When SrIn2SnO6 in R-3 is calculated with DFT-r2SCAN, the bulk modulus B_0 is 97 GPa. When NH4SmHP3O10 in P-1 is calculated with r²SCAN+rVV10, the bulk modulus B_0 is 48 GPa. We ran DFT-r2SCAN on Ta2Ni2Ga in Cmmm and found that its bulk modulus B_0 is 205 GPa. We ran r²SCAN+rVV10 on C8H12N2O3 in P-1 and found that its bulk modulus B_0 is 14 GPa. In experiments on InP (zincblende, F-43m), the bulk modulus is 71.1 GPa (ultrasonic). When WZ indium phosphide is calculated with r²SCAN+rVV10, the bulk modulus B_0 is 70 GPa. We ran DFT-r2SCAN on Cu3Co3Se8 in R-3m and found that its bulk modulus B_0 is 95 GPa. When Sr2AgAl7 in P-4m2 is calculated with DFT-r2SCAN, the bulk modulus B_0 is 60 GPa. When Mo2Rh3Ir3 in Amm2 is calculated with DFT-r2SCAN, the bulk modulus B_0 is 332 GPa.